Calculated properties

Crystal	System	Functional	Remark	Result
O vacancy near the interface of HfO2/SiO2 on Si(001) (model 2)	a-SiO₂, 2.8 Å from interface 3, the 2nd SiO₂/HfO₂ interface, site with 2 Si neighbours	DFT (r2SCAN)	one site in one model; one charge is only metastable; the carrier is trapped on other atoms nearby; its rebonding leaves an atom further out short of a bond; the defect moves or rebonds away from this site; not converged with the cell's size; the same calculation in HSE06 missed its lab check	(+1/0) charge transition level above the Si VBM -2.27 eV
substitutional B on the Si sublattice with added H, close to the interface of SiO₂ on Si(001) (model 3)	z = 7.7 Å into Si, with z = 0 at interface 1	hybrid DFT (HSE06)	one site in one model; one charge is only metastable; this method missed its lab check	(0/-1) charge transition level above the Si VBM 1.27 eV
silicon vacancy close to the Si(001)/Al₂O₃ interface	0.4 Å into the Si from interface 2, the lower (001) face of Si against Al2O3, at a site bonded to 2 O + 2 Si	TASK	one site in one model; one charge is only metastable; includes a wider rearrangement of the stack; the carrier is trapped on other atoms nearby; its rebonding leaves an atom further out short of a bond; not converged with the cell's size; the same calculation in HSE06 missed its lab check	(+2/+1) charge transition level above the Si VBM -0.72 eV; (+1/0) charge transition level above the Si VBM -0.65 eV
B substituting for Si near the interface between HfO₂ and Si(001)	0.0 Å from the upper (001) face of Si, interface 1, into amorphous HfO₂	DFT (r2SCAN)	one site in one model; a metastable level in HSE06; includes a wider rearrangement of the stack; the same calculation in HSE06 missed its lab check	(+1/0) charge transition level above the Si VBM 0.49 eV
interstitial H atom near the interface of a Si₃N₄ layer on Si(111)	4.1 Å into Si from interface 2, 2 Si bonds at q = +1, 1 Si bonds at q = -1	HISS	one site in one model; the same calculation in HSE06 missed its lab check	(+1/0) charge transition level above the Si VBM 1.10 eV
V_O near the interfaces of a Hf₀.₅Zr₀.₅O₂/SiO₂ bilayer on Si(001)	1.1 Å into the amorphous Hf0.5Zr0.5O2 from interface 2, the first interface of SiO2 with Hf0.5Zr0.5O2, at a site bonded to 1 Hf + 2 Zr	TASK	one site in one model; not converged with the cell's size; a lower structure may be missing; the same calculation in HSE06 missed its lab check	(+2/0) charge transition level above the Si VBM 0.82 eV
a regular Si-Si bond with added H and Cl near the interface of Si4O5N2 on Si(001)	1.0 Å into the Si from interface 1	TASK	one site in one model; one charge is only metastable; the defect moves or rebonds away from this site; its rebonding leaves an atom further out short of a bond; the same calculation in HSE06 missed its lab check	(0/-1) charge transition level above the Si VBM 2.00 eV
an O vacancy near the interface of ZrO2/SiO2 on Si(001)	3.7 Å into the amorphous ZrO2 from interface 3, the second interface of SiO2 with ZrO2, at a site bonded to 3 Zr	TASK	one site in one model; a metastable level in HSE06; a lower structure may be missing; the same calculation in HSE06 missed its lab check	(+2/+1) charge transition level above the Si VBM 0.52 eV